DFT results

crystal	symmetry	system	theory	remark	result
Ga₆Y	P4/nbm, no. 125	r²SCAN geometry	HSE06 + Boltzmann transport with a constant mean free path	not checked against measurements	transverse orbital magnetoresistance Δρ/ρ (averaged over three axes, with field times mean free path at 100 T nm) 3.7 %; transverse orbital magnetoresistance Δρ/ρ (averaged over three axes, with field times mean free path at 1000 T nm) 100 %; longitudinal orbital magnetoresistance Δρ/ρ (averaged over three axes, with field times mean free path at 100 T nm) 0.55 %; longitudinal orbital magnetoresistance Δρ/ρ (averaged over three axes, with field times mean free path at 1000 T nm) 6.1 %
oxygen interstitial in low-density a-InGaZnO₄ with a density of 5.53 g cm⁻³	-	site hosting a peroxide anion at net defect charge 0, cation–O distances 2.09 Å (Zn) and 2.12 Å (In) for one atom, 2.14 Å (Zn) and 2.15 Å (In) for the other	DD-PBE0	a learned potential made the glass; not checked against measurements, and a related check on crystals missed; one site in one model	transition level below conduction band (0/-2) 1.90 eV; transition level above valence band (0/-2) 1.74 eV
reaction Ru(cymene)(chd)(g) + (CH3)3CNH2(g) → Ru(s) + C6H6(g) + 13/2 C2H4(g) + HCN(g)	-	chd: 1,3-cyclohexadiene, cymene: p-cymene	RPBE//rev-vdW-DF2	this method missed its lab check, putting depositions too far uphill	electronic reaction energy 4.30 eV; reaction free energy with each gas at 1 bar (200 °C) -1.49 eV; reaction free energy with each gas at 1 bar (300 °C) -2.56 eV; reaction free energy with each gas at 1 bar (400 °C) -3.62 eV
gas-phase dissociative electron attachment e⁻ + GaMe(OH)2 → Ga(OH)2⁻ + CH3	-	-	PBE0-D3(BJ)//ωB97X-D3(BJ)	not checked against measurements	thermochemical threshold energy at 0 K 1.19 eV
Si0.5Ge0.5(100)-(2×1), with one F on each dimer atom	-	etch step (*Ge)GeF3 + H(g) → *Ge• + GeHF3(g) (H• breaking the last Ge-Ge back bond; once the site has reacted with 2 F2), 1.22 nm² cell	RPBE//r2SCAN+rVV10	not checked against measurements; one random arrangement of the alloy	reaction energy (from the separated reactants to the separated products) -2.44 eV
a-GaZnO (Ga:Zn = 2:1)	-	Ga atom (bonded to 4 O; 2.91 Å from the defect) at an O vacancy holding one H (charge -1; as H on metal; the missing O was bonded to 2 Ga and 2 Zn; nearest metals Ga at 1.1 Å, Ga at 1.7 Å, Zn at 2.5 Å, Ga at 3.2 Å and Zn at 3.4 Å)	r²SCAN	such values missed their lab check; a learned potential made the glass; metals trap two of the electrons, and in HSE06 such forms are almost never as stable as charge +1; includes a lasting rearrangement of the glass	quadrupole coupling C_Q of ⁷¹Ga -10.4 MHz; field-gradient asymmetry η 0.87
clean tungsten (110) surface	-	reaction [CH3O3S]* + HfCp(NMe2)3 → NMe2* + [CH3O3S]Hf(C5H5)(NMe2)2* (HfCp(NMe2)3 = (cyclopentadienyl)tris(dimethylamido)hafnium) at a full inhibitor layer of methanesulfonic acid (bound by MeSO3H → CH3SO3* + ½ H2; 6.1 per nm²), 10 Pa gas pressure, 1.48 nm² cell	transition-state theory on optB88-vdW//r2SCAN+rVV10	not checked against measurements; from a constrained structure, not a true saddle; with estimated vibrations	log10 of the rate constant of the reaction from the adsorbed state in s⁻¹ (250 °C) -79.9
the gas-phase dissociative ionization e⁻ + PHEt → PH⁺ + C2H5 + 2 e⁻	-	-	PBE0-D3(BJ)//ωB97X-D3(BJ)	not checked against measurements	thermochemical threshold energy at 0 K 12.98 eV
ZrN	Fm3̄m, no. 225	N-site Co (Co_N)	r²SCAN	-	Bader charge of Co -1.90 e; magnetic moment of Co 0.0 μB; relaxation volume 9.8 Å³; shortest Co-Zr distance 2.36 Å
clean (100)-oriented TiN surface	-	TiCl4 adsorbed, 1.16 nm² of surface per supercell	r2SCAN+rVV10	-	change in the cell's dipole moment on adsorption (positive if its positive end points outward) -0.81 e Å; change in work function on adsorption 1.21 eV; zero-point correction to the adsorption energy 0.05 eV; harmonic entropy of adsorption (250 °C, 1 bar) -201 J/(mol K)
CH₃CH on the Si-terminated C49-TiSi₂(021) surface (a < c < b)	-	-	rev-vdW-DF2	this method missed its lab check	formation energy (against CH4(g) and H2(g)) 1.28 eV
electron-induced dipolar dissociation of gaseous MoHF₅ into F⁻ and rearranged MoHF₄⁺	-	-	CCSD(T)//ωB97X-D3(BJ)	not checked against measurements; some of this molecule's thresholds have a large triples correction; lacks the spin-orbit correction	thermochemical threshold energy at 0 K 9.39 eV
ZrO2/SiO2 on Si(001)	-	Zr atom (bonded to 8 O at 2.09 to 2.48 Å; 2.2 Å into the amorphous ZrO2 from the SiO2/ZrO2 interface nearest the channel's upper face) in a stack	r2SCAN ΔSCF on HSE06 geometries	atoms' shifts narrowly missed their lab check; one small model of the interface; a final state kept from drawing electrons into an empty level	core-level Zr 3d binding-energy shift (relative to the mean line inside the amorphous ZrO2) 0.33 eV
the reaction SiHCl2* → SiHCl* + Cl* on Si-terminated tetragonal WSi2(112)	-	-	rev-vdW-DF2	the surface itself rearranges	Cl-Si distance in the transition state (breaking bond) 2.36 Å; magnitude of the transition state's imaginary frequency (rigid slab) 52 cm-1; net Bader charge on the adsorbate in the transition state -0.40 e; zero-point correction to the forward barrier -0.03 eV
thermal ALD of Ir on Ir(111) from Ir(MeCp)(chd), then chd	-	doses: 10 Pa for 2 s then 100 Pa for 10 s, with 5 s purges, chd: 1,3-cyclohexadiene	a mean-field microkinetic model on optB88-vdW//rev-vdW-DF2 (worse than guessing on published processes)	this model missed its lab check; the model has no sink for the precursor's carbon, so any that stays limits growth; no growth of Ir, with solid C favoured; that may be false, as this functional puts deposition too far uphill	net Ir growth per cycle (200 °C) 0.00 atoms/nm²; net Ir growth per cycle (300 °C) 0.00 atoms/nm²; net Ir growth per cycle (400 °C) 0.00 atoms/nm²
NiAl	Pm-3m	Mn on Al's site	PBEsol on r2SCAN geometries	not checked against measurements	solution energy (against bulk Mn and bulk Al) 1.31 eV